Computed values

crystal	space group	case	functional	remark	result
bilayer-stepped 4H-SiC(0001), otherwise H-saturated	-	reaction CH3* + H* → CH2* + H2(g) (elimination from an adsorbed fragment; the group's H leaves with the other site's H, and its C atom bonds to that site) at an atom of a step's edge and a top atom bonded to it (C-CH3 and Si-H), in-plane supercell area 2.62 nm²	transition-state theory on ωB97M-V//r²SCAN+rVV10 with a CCSD(T) cluster correction	not checked against measurements	log₁₀ of the first-order rate constant for barrier crossing at 1100 °C, in s⁻¹ -0.5; log₁₀ of the first-order rate constant for barrier crossing at 1350 °C, in s⁻¹ 1.6; log₁₀ of the first-order rate constant for barrier crossing at 1600 °C, in s⁻¹ 3.2
Si	-	rhodium interstitial (Rhᵢ), spin-polarized, total moment 2 μB at charge state +1 and 1 μB at charge state 0	r²SCAN	-	ΔQ (+1/0) 1.07 amu^½ Å; peak atomic displacement for the +1/0 charge-state pair 0.08 angstrom
oxygen vacancy (V_O) close to the interface between amorphous SiO₂ and amorphous InGaZnO₄	-	1.2 Å deep in a-InGaZnO₄, measured from interface 2	HSE06	one site in one model; shallow levels aren't counted; includes a wider rearrangement of the stack; a lower structure may be missing	preferred charge state for a Fermi level at the valence band top of amorphous InGaZnO₄ 2 e; charge state of lowest formation energy at the conduction band minimum of amorphous InGaZnO₄ 0.00 e
an extra Mo atom in amorphous HfSiO4	-	charge +3, Fermi level at mid-gap, mean over cells' lowest sites	r²SCAN+rVV10 on r²SCAN geometries	not checked against measurements; a learned potential made the glass	incorporation energy with respect to bulk Mo 1.95 eV; solution energy relative to a free molybdenum atom -4.04 eV
one Cu atom on free-standing monolayer 1H-MoSe2 with two neighbouring empty Se columns	-	where it lands	r²SCAN+rVV10	this method missed its lab check	magnitude of z relative to the sheet midplane 1.41 angstrom
monoclinic HfO2	P21/c	Mg on Hf's site next to a vacancy of O, charge 0, on the O site with 3 Hf at 2.04 to 2.14 Å	r²SCAN	such values missed their lab check, which had only other elements; the frozen core may make Hf's shifts 10 to 20% too large	initial-state Hf 4f core-level shift ΔE_B with respect to the perfect crystal for the atom at 2.8 Å from the defect centre 0.01 eV; initial-state Hf 4f core-level shift ΔE_B with respect to the perfect crystal for the atom at 3.3 Å from the defect centre 0.23 eV; initial-state Hf 4f core-level shift ΔE_B with respect to the perfect crystal for the atom at 3.7 Å from the defect centre 0.03 eV; initial-state Hf 4f core-level shift ΔE_B with respect to the perfect crystal for the atom at 4.3 Å from the defect centre -0.20 eV; initial-state Hf 4f core-level shift ΔE_B with respect to the perfect crystal for the atom at 5.3 Å from the defect centre 0.32 eV
gaseous BH(CO)⁺	-	doublet, cation of: carbonylhydridoboron	ωB97X-D3(BJ)	-	r(B-H) 1.172 angstrom; r(B-C) 1.476 angstrom; θ_C-B-H 179 degrees
reaction of gaseous TiI₄ with 4 SiH₃N(CH₃)₂(g) to give solid TiSi₂, 4 CH₃NCH₂(g), 2 SiI₂(g) and 8 H₂(g)	-	-	optB88-vdW//rev-vdW-DF2	this method missed its lab check, putting depositions too far uphill	ΔE_elec of reaction 8.69 eV; Gibbs reaction energy at 200 °C, all gases at 1 bar each 2.21 eV; Gibbs reaction energy at 300 °C, all gases at 1 bar each 1.08 eV; Gibbs reaction energy at 400 °C, all gases at 1 bar each -0.07 eV